Calculated properties

Within r²SCAN ΔSCF on r²SCAN+rVV10 geometries, a surface Ti atom (bonded to 5 O, and to F of the adsorbate; 1.7 Å below the adsorbate-free surface's top heavy atom; one of 2 alike) beside intact adsorbed SiF4 on hydroxylated (001) surface of anatase TiO2 with 4.7 terminal OH groups per nm² (surface coverage 0.78 nm⁻²) (remark: its lab check passed, but had no case like this; the real surface's full reconstruction is left out; less sure for a transition metal in a compound) is found to have a core-level Ti 2p3/2 binding-energy shift (relative to the substrate's own line) of 0.11 eV, an initial-state part of the Ti 2p3/2 shift (relative to the substrate's own line) of -0.11 eV and a final-state (screening) part of the Ti 2p3/2 shift (relative to the substrate's own line) of 0.22 eV. Within RPBE ΔSCF on r²SCAN+rVV10 geometries, a surface Ti atom (bonded to 5 N, and to F of the adsorbate; level with the adsorbate-free surface's top heavy atom; one of 4 alike) beside intact adsorbed TiF4 on bare, unpassivated (100) TiN (surface coverage 0.86 nm⁻²) (remark: its lab check passed, but had no case like this) is found to have a core-level Ti 2p3/2 binding-energy shift (relative to the substrate's own line) of 0.16 eV. A Ti atom (in C9H21O3Ti; bonded to 3 O, and to 2 O of the surface) of the adsorbed product of the step O-H* + Ti(OiPr)4 → O-Ti(OiPr)3* + iPrOH on amorphous HfO2 with 6.7 OH groups/nm² (surface coverage 0.84 nm⁻²) was studied in HSE06 ΔSCF on r²SCAN+rVV10 geometries (remark: not checked against measurements; one small patch, and a learned potential made the glass; the product may have lower forms; less sure for a transition metal in a compound), where its core-level Ti 2p3/2 binding-energy shift (relative to Ti bonded to 4 O in gaseous Ti(OiPr)4) equals -0.55 eV.